Simulation summary

CdCa3Rb4Cl12 (#229)
functional: RPBE
remark: doubtful
hole effective mass (harmonic mean over directions): 1.624 m_0

HfZrGeSiO8 (I-4)
functional: TASK
remark: doubtful
hole effective mass (harmonic mean over directions): 1.705 m_0

AlGa2ScO6 (#146)
functional: DFT (PBEsol)
remark: doubtful
hole effective mass (harmonic mean over directions): 1.814 m_0

NbZrHfAlO8 (#82)
functional: r2SCAN meta-GGA
remark: doubtful
hole effective mass (harmonic mean over directions): 2.208 m_0